First-principles data

compound, symmetry, case, method, remark, isotropic ⁵³Cr hyperfine coupling constant [MHz], anisotropic hyperfine constant b of ⁵³Cr (A∥ = a + 2b) [MHz]
MgO (magnesium oxide), -, "chromium substitutional on magnesium (Cr_Mg), charge 0, spin 2, about D4h symmetry, nucleus: Cr with 6 O at 2.07 to 2.20 Å, part of the defect and with the most spin", r2SCAN on HSE06 geometries, "transition-metal guests' couplings missed their lab check; the orbital term is left out, and may be large; in a test radical the isotropic part was over 25% off the all-electron value", 27.7, 6.94
rutile GeO2, P42/mnm, "Cr on Ge's site, charge +1, spin 1/2, about D2h symmetry, nucleus: Cr with 6 O at 1.84 to 1.88 Å, part of the defect and with the most spin", DD-PBE0 on HSE06 geometries, "transition-metal guests' couplings missed their lab check; the orbital term is left out, and may be large", 30.1, 24.9